DFT-HSE06 run on NiIn (Cmmm), at 9 GPa finished: density of states within about 0.4 eV of the Fermi level = 0.289 states/eV per atom
optB88-vdW run on Au2SnSb (P4/mmm) finished: elastic constant C13 = 34.31 GPa, elastic constant C33 = 158.0 GPa, elastic constant C44 = 0.67 GPa, Poisson's ratio (Hill average) = 0.416